Simulation summary

Q: What does DFT (r2SCAN) give for CaPtAl₃ (Fmm2, No. 42)?
A: The incompressibility is 86 GPa.

Task: estimate the PBEsol+D3(BJ) result for neutral interstitial Ag (Agᵢ) in CaAgZnSi₂ (I4̄m2, No. 119) (supercell of 25 atoms).
Answer: density of states within about 0.4 eV of the Fermi energy 0.185 states/eV per atom

Q: What does DFT-PBEsol give for a (110)-oriented surface of Mn₂RuSn (F4̄3m, No. 216) (6.4 Å thick film)?
A: The workfunction is 4.5 eV.

Q: What does DFT (r2SCAN) give for a Cd-for-In substitution (CdIn) in InAu₅Sb₂ (P2₁/m, No. 11) (1 of 4 replaced)?
A: The density of states within about 0.4 eV of the Fermi energy is 0.345 states/eV per atom.